Calculated properties

We ran DFT (r2SCAN) on BaIr₂O₅ (P1̄) and found that its formation enthalpy is -1.44 eV per atom.
When AgCrF₇ (P2₁/m) is calculated with r2SCAN+U+rVV10, the formation enthalpy is -1.96 eV per atom.
When zeolite Li-A(BW) (LiAlSiO₄·H₂O) is calculated with r2SCAN+rVV10, the formation enthalpy is -2.46 eV per atom.
When Co₅SiP₂ (P3) is calculated with r2SCAN+rVV10, the formation enthalpy is -0.41 eV per atom.
We ran DFT (r2SCAN) on Nb₂PdSn₂ (Pmna) and found that its formation enthalpy is -0.26 eV per atom.
We ran r2SCAN+rVV10 on HfNiAs₂ (Pnnm) and found that its formation enthalpy is -0.72 eV per atom.
We ran DFT (r2SCAN) on SrAuP (P6₃/mmc) and found that its formation enthalpy is -1.05 eV per atom.
We ran r2SCAN+rVV10 on vanadium phosphide (P6₃/mmc) and found that its formation enthalpy is -0.79 eV per atom.
We ran DFT (PBEsol) on Ca2La3Ge5 (C2221) and found that its formation enthalpy is -0.79 eV per atom.
When MoMn₃C (P4/mmm) is calculated with DFT (r2SCAN), the formation enthalpy is -0.05 eV per atom.
We ran DFT (r2SCAN) on Mn₂Fe₂Co (R3̄m) and found that its formation enthalpy is 0.07 eV per atom.
We ran r2SCAN+rVV10 on Cu₂SeO₆ (P1̄) and found that its formation enthalpy is -0.64 eV per atom.
When Pd₂HfO₅ (P2/m) is calculated with DFT (r2SCAN), the formation enthalpy is -1.68 eV per atom.
When Nb₆Sb₂H (P4̄m2) is calculated with DFT (r2SCAN), the formation enthalpy is -0.35 eV per atom.
When Ag3InGeO5 (P-1) is calculated with DFT (r2SCAN), the formation enthalpy is -1.08 eV per atom.
When ScZr4Ti3Fe16 (P3m1) is calculated with DFT (r2SCAN), the formation enthalpy is -0.20 eV per atom.
We ran r2SCAN+rVV10 on Y₂Mn₃P₄ (P6₃/mmc) and found that its formation enthalpy is -1.08 eV per atom.
We ran DFT (r2SCAN) on La₁₀ThCoNiSb₁₁ (P1) and found that its formation enthalpy is -1.33 eV per atom.
We ran DFT (r2SCAN) on NbGe3 (P-1) and found that its formation enthalpy is -0.15 eV per atom.
We ran DFT (r2SCAN) on WRu₃ (Pmma) and found that its formation enthalpy is 0.01 eV per atom.
When Cu₂ZnSnO₄ (C2/c) is calculated with r2SCAN+rVV10, the formation enthalpy is -1.30 eV per atom.
We ran r2SCAN+rVV10 on copper(II) phosphate (P1̄) and found that its formation enthalpy is -1.71 eV per atom. When Cu3(PO4)2 (P-1) is measured, the formation enthalpy is -2231.4 kJ/mol, or -1.779 eV/atom (298 K).
When MgCoAlGeO₆ (R3̄) is calculated with DFT (r2SCAN), the formation enthalpy is -2.26 eV per atom.
When CuTaWO₇ (Cc) is calculated with r2SCAN+rVV10, the formation enthalpy is -2.13 eV per atom.
We ran DFT (r2SCAN) on ordered Cd₀.₅Zn₀.₅O (P4̄m2) and found that its formation enthalpy is -1.37 eV per atom.
When Ca₂Gd₂O₅ (C2/m) is calculated with DFT (r2SCAN), the formation enthalpy is -3.44 eV per atom.
When Fe₃Co₄Ge (P4/mmm) is calculated with DFT (r2SCAN), the formation enthalpy is -0.21 eV per atom.
We ran DFT (r2SCAN) on TiCrGe (I4/mmm) and found that its formation enthalpy is -0.44 eV per atom.
When BiCu4O3 (P-1) is calculated with r2SCAN+rVV10, the formation enthalpy is -0.66 eV per atom.
When CuRuO₄ (Cmcm) is calculated with r2SCAN+rVV10, the formation enthalpy is -0.82 eV per atom.
We ran DFT (r2SCAN) on TiCrMnC (P4/nmm) and found that its formation enthalpy is -0.45 eV per atom.
We ran r2SCAN+rVV10 on Ag₄NiTe₄ (P1̄) and found that its formation enthalpy is -0.10 eV per atom.